Computed values

Task: estimate the transition-state theory on rev-vdW-DF2//r2SCAN+rVV10 result for the etch step (*O)3Si(OH) + HF(g) + HF(g) → (*O)3SiF + HF(g) + H2O(g) (HF replacing OH, with a second HF as the proton's relay) on amorphous SiO2 terminated with free OH groups at 1.4 per nm² (at the silicon atom originally bound to oxygen at 1.62, 1.64, 1.64 and 1.66 Å, with the 1.62 Å bond being cleaved, 1.45 nm² slab model) (remark: r2SCAN+rVV10 missed its lab check on barriers; one patch of a glass that a learned potential made; one site of one small amorphous model; other bonds change too; the surface is metastable, as it has a lower form).
Answer: log10 of the rate constant of crossing the barrier in s⁻¹ (from the adsorbed state, 25 °C) -2.5, log10 of the rate constant of crossing the barrier in s⁻¹ (from the adsorbed state, 250 °C) 3.5 and log10 of the rate constant of crossing the barrier in s⁻¹ (from the adsorbed state, 600 °C) 6.6